DFT results

CdI2-type SiS2 [P-3m1], Se substituting for S, 3.12% Se
functional: HSE06+D3
lattice parameter a: 3.263 angstrom
unit-cell edge length c: 5.985 angstrom
average distance from the impurity site to the 3 nearest atoms: 2.409 angstrom
change in cell volume per atom: 0.666 %

FrRb3Te2 [P-4m2], I substituting for Te, 1 in 8
functional: r²SCAN
lattice parameter a: 6.209 angstrom
unit-cell edge length c: 8.794 angstrom
average distance from the impurity site to the 8 nearest atoms: 3.976 angstrom
change in cell volume per atom: 2.544 %

Ag2 Co1 Cu1 [P3m1, trigonal], copper-site cadmium (next to 3 Ag, 3 Co and 6 Cu), x_Cd = 16.7%
functional: r²SCAN
lattice parameter a: 2.764 angstrom
unit-cell edge length c: 26.77 angstrom
average distance from the impurity site to the 12 nearest atoms: 2.848 angstrom
change in cell volume per atom: 2.524 %

β-gallium selenide, selenium-site sodium, site fraction 1/16
functional: r2SCAN+D3(BJ)
lattice parameter a: 3.733 angstrom
unit-cell edge length c: 16.30 angstrom
average distance from the impurity site to the 3 nearest atoms: 3.082 angstrom
change in cell volume per atom: -0.444 %

F2 Rb1 [I4/mmm, tetragonal], rubidium-site barium, site fraction 1/8
functional: r²SCAN
lattice parameter a: 3.850 angstrom
unit-cell edge length c: 7.474 angstrom
average distance from the impurity site to the 10 nearest atoms: 2.725 angstrom
change in cell volume per atom: -1.259 %

ordered ZnSe$_{0.5}$Te$_{0.5}$ [P3m1, trigonal], zinc-site gallium (next to 1 Se and 3 Te), site fraction 1/18
functional: r²SCAN
lattice parameter a: 4.176 angstrom
unit-cell edge length c: 6.860 angstrom
average distance from the impurity site to the 4 nearest atoms: 2.640 angstrom
change in cell volume per atom: 1.007 %

Pt9Pd2Sb [P4/mmm]
functional: r²SCAN
lattice parameter a: 4.000 angstrom
unit-cell edge length c: 11.71 angstrom

keithconnite (Pd$_{20}$Te$_7$), palladium-site silver (site 3 of 4), site fraction 1/20
functional: r²SCAN
lattice parameter a: 11.96 angstrom
unit-cell edge length c: 11.26 angstrom
change in cell volume per atom: 0.680 %

Ba1 Hg1 S4 Sn1 [Ama2, orthorhombic], barium-site lead, site fraction 1/4
functional: r²SCAN
remark: doubtful: the cells may differ in a second way, such as a distortion that only some of them made, so their differences needn't come from the stated change
lattice parameter a: 10.91 angstrom
lattice constant b: 10.79 angstrom
unit-cell edge length c: 6.654 angstrom
average distance from the impurity site to the 8 nearest atoms: 3.198 angstrom

C1 Nb1 Ru1 Zr1 [P$\bar{6}$m2, hexagonal], niobium-site tungsten, site fraction 1/8
functional: r²SCAN
lattice parameter a: 3.136 angstrom
unit-cell edge length c: 13.66 angstrom
average distance from the impurity site to the 3 nearest atoms: 2.111 angstrom
change in cell volume per atom: -0.472 %

Al6 Cu3 Sr2, (10$\bar{1}$0) slab, approximately 13 Å thick, indexed in the unit cell of the ordered structure
functional: GGA-PBEsol
lattice parameter a: 4.155 angstrom
lattice constant b: 7.718 angstrom
average distance from each atom to its closest neighbor: 2.576 angstrom
thickness excluding van der Waals radii: 11.20 angstrom

orthorhombic silicon diselenide [Ibam, orthorhombic], silicon-site vanadium, site fraction 1/12
functional: r2SCAN+D3(BJ)
lattice parameter a: 5.805 angstrom
lattice constant b: 9.933 angstrom
unit-cell edge length c: 5.824 angstrom
average distance from the impurity site to the 4 nearest atoms: 2.339 angstrom
change in cell volume per atom: -0.179 %

RhAl2 [P-62m], Pd substituting for Rh (site 1 of 2), 11.1% Pd
functional: r²SCAN
lattice parameter a: 7.116 angstrom
unit-cell edge length c: 2.939 angstrom
average distance from the impurity site to the 11 nearest atoms: 2.651 angstrom
change in cell volume per atom: 0.477 %

Au1 Ca1 Sb1 [P6$_3$mc, hexagonal]
functional: r²SCAN
lattice parameter a: 4.649 angstrom
unit-cell edge length c: 8.101 angstrom
D$_{calc}$: 7.860 g/cm^3
average distance from each atom to its closest neighbor: 2.878 angstrom
minimum atomic pair distance r$_{min}$: 2.716 angstrom

Al1 Cr1 Mn8 Ta2 [P3m1, trigonal]
functional: r²SCAN
remark: doubtful
lattice parameter a: 4.880 angstrom
unit-cell edge length c: 7.765 angstrom

Ti3SnO8 [P2]
functional: r²SCAN
lattice parameter a: 4.600 angstrom
lattice constant b: 5.589 angstrom
unit-cell edge length c: 4.970 angstrom